Calculated properties

- α-quartz SiO2(0001) with 9.7 geminal silanols per nm², etch step (*O)SiCl3 + HCl(g) → *OH + SiCl4(g) (HCl breaking the last Si-O back bond; once the site has reacted with 1 HCl), 1.44 nm² cell: transition-state theory on HSE06-D3(BJ)//r2SCAN+rVV10 (remark: r2SCAN+rVV10 missed its lab check on barriers; a higher saddle may lie on the way) log10 of the rate of crossing the barrier in s⁻¹ (from the gas at 1 Torr, per free site, 25 °C) -30.2, log10 of the rate of crossing the barrier in s⁻¹ (from the gas at 1 Torr, per free site, 250 °C) -16.4, log10 of the rate of crossing the barrier in s⁻¹ (from the gas at 1 Torr, per free site, 600 °C) -8.9, log10 of the rate constant of crossing the barrier in s⁻¹ (from the adsorbed state, 25 °C) -25.8, log10 of the rate constant of crossing the barrier in s⁻¹ (from the adsorbed state, 250 °C) -9.8, log10 of the rate constant of crossing the barrier in s⁻¹ (from the adsorbed state, 600 °C) -1.3